At the r2SCAN+rVV10 level, I41/amd YSi2(001) on Pm-3m YB6(110) shows a work of separation of 2.37 J/m², a shortest distance across of 2.00 Å and a contact potential of -1.03 eV.

According to r2SCAN+rVV10, Mo₂C(101) (Pbcn)/KErS₂(0001) (R3̄m) (remark: this method failed a lab check: work of separation) has a work of separation of 0.73 J/m².

According to r2SCAN+rVV10, the PtTeSe bilayer (remark: this method failed a lab check: work of separation) has a work of separation of 0.384 J/m².

At the r2SCAN+rVV10 level, GaP(110) (F4̄3m)/InAs(110) (F4̄3m) shows a work of separation of 0.75 J/m², a shortest distance across of 2.33 Å and an interface dipole of 0.27 eV.